ordered RbCl0.8I0.2(110) surface (I4/mmm), 10.1 Å thick | HSE06 | VBM depth below vacuum 6.19 eV
SrHF (strontium hydride fluoride) (P4/nmm), (101) facet, 13.3 Å thick | LAK | VBM depth below vacuum 5.04 eV
SrTiF6 (strontium hexafluorotitanate) (R-3m), (11-20) facet, 14.3 Å thick | r2SCAN | VBM depth below vacuum 9.74 eV
MgSnZn2O4(010) surface (Cm), 5.0 Å thick | r2SCAN | VBM depth below vacuum 4.89 eV
Li6NCl3(11-20) surface (P-3m1), 3.6 Å thick | LDA | VBM depth below vacuum 3.53 eV
KPbF2Br(100) surface (Cmcm), 5.9 Å thick | vdW-DF-cx | VBM depth below vacuum 6.21 eV
CsTlZn2Sb2(11-20) surface (P-3m1), 4.5 Å thick | LDA | VBM depth below vacuum 3.90 eV
Hf2RuPdBi2(010) surface (I-42d), 4.5 Å thick | v2-sregTM | VBM depth below vacuum 4.08 eV
TlInF3(010) surface (C2/m), 6.5 Å thick | r2SCAN | VBM depth below vacuum 5.43 eV
TaVMo2O11 (R3m), sheet, 1 layer | TASK (remark: doubtful) | VBM depth below vacuum 9.29 eV
SrBiO3, (11-20)-oriented film, thickness ≈ 12 Å, indices referred to the ordered cell, S substituted for the outermost O | HSE06 | VBM depth below vacuum 6.82 eV
LuScS2Br2, freestanding sheet | HISS | VBM depth below vacuum 7.89 eV
InGa4P5 (R3m), (11-20) surface, 7.8 Å film | r2SCAN | VBM depth below vacuum 5.58 eV
ordered In0.5Ga1.5NAs(11-20) surface (P3m1), 5.4 Å thick | TM | VBM depth below vacuum 5.09 eV
double perovskite calcium magnesium tungstate(010) surface, 8.3 Å thick | HSE06 | VBM depth below vacuum 6.47 eV
ordered HfS1.6Se0.4 (C2/m), freestanding sheet, 1L | r²SCAN+rVV10 | VBM depth below vacuum 6.42 eV